wurtzite GaN (space group P63mc), Mn on Ga's site next to a vacancy of Ga, charge 0, spin 5/2, about Cs symmetry, nucleus: Ga with 4 N at 1.93 to 1.95 Å, 3.21 Å from the atom with the most spin, mean of 2 alike / r²SCAN on HSE06 geometries (remark: may be spin-contaminated; the isotropic part lacks core polarization; in a test radical the isotropic part was over 25% off the all-electron value) / ⁶⁹Ga isotropic hyperfine coupling 12.8 MHz / anisotropic part (A∥ − a_iso)/2 of the ⁶⁹Ga hyperfine interaction 0.89 MHz
Re_6/m-HfO2(-111) (clean surface), most stable cluster geometry obtained, surface reaction not included / r²SCAN+rVV10 (remark: this method missed its lab check) / energy per metal atom referenced to the bulk phase of the metal 2.77 eV / cluster binding energy per atom with respect to atoms in vacuum (> 0 if bound) 5.19 eV